Calculations on alpha′-FeCo with OFR2 yield a heat of formation of -0.10 eV atom⁻¹.

With HSE06+BSE, we obtain for zircon-type ScPO4 [I41/amd] a lowest direct exciton binding energy of 1.106 eV, a lowest bright exciton energy of 5.894 eV and an index of refraction at 589 nm (excitons included) of 1.932.

With PBEsol+SOC, we obtain for AuCuSc$_{4}$Hf$_{2}$ [Pmmm] (SL with (m, n) = (1, 1)) a density of states within about 0.4 eV of the Fermi energy of 1.129 states/eV per atom.

With rMS-RPBEl, we obtain for ditantalum silicide [I4/mcm] a calculated bandgap of 0.00 eV. When it is measured, the band gap is 0 eV (metallic, no gap).

Calculations on a 2D slab of Bi$_{2}$Pb$_{2}$S$_{5}$ (bilayer, parallel stacking, S above subsurface S) with r2SCAN+rVV10 yield a binding energy per unit area between the two layers of 0.275 J/m².

With WC, we obtain for SrCaAu2Bi2 [P3m1] (1 + 1 superlattice) (remark: doubtful: it includes the strain energy of another functional's geometry) a heat of formation of -0.71 eV atom⁻¹.

With DFT-r2SCAN, we obtain for Zn$_{2}$Fe$_{8}$TiHf [P$\bar{4}$m2] (SL with (m, n) = (2, 2)) (remark: doubtful: differences from other cells or methods may come from unequal k-meshes, smearings or other settings) a maximum spin magnetic moment on a single atom of 2.039 μ_B.

Calculations on NbMoAs2 [Pc] (2 + 2 superlattice) with DFT-PBEsol yield a bulk modulus of 189 GPa.

Calculations on SnIn [P4/nmm] (SL with (m, n) = (4, 4)) with DFT (LDA) yield a density of states within about 0.4 eV of the Fermi energy of 0.519 states/eV per atom.

With rSCAN, we obtain for HfPd [P4/nmm] a calculated bandgap of 0.00 eV.

Calculations on IrFeHf$_{2}$ [Fm$\bar{3}$m] with LAK yield a heat of formation of -0.64 eV atom⁻¹.

With DFT-HSE06, we obtain for BAl$_{2}$PSb$_{2}$ [Imm2] (remark: doubtful: it includes the strain energy of another functional's geometry) a heat of formation of 0.00 eV atom⁻¹.